DFT results

Crystal & System & Method & Zn Hirshfeld charge [e] & Hirshfeld charge on each isopropoxo ligand [e] \\
\hline
gaseous Zn(OiPr)2 & name: diisopropoxozinc & ωB97X-D3(BJ) & 0.60 & -0.30 \\